DFT results

1. Zn4In3HgAl4 (I4mm): HSE06 (remark: doubtful: it includes the strain energy of another functional's geometry) energy of mixing ΔE_mix (reference states: ZnInAl and ZnHgAl, both in space group P4/nmm) 0.372 meV/atom